YSH (P-6m2) by SCAN+rVV10 -> mean atomic volume 15.0 Å^3/atom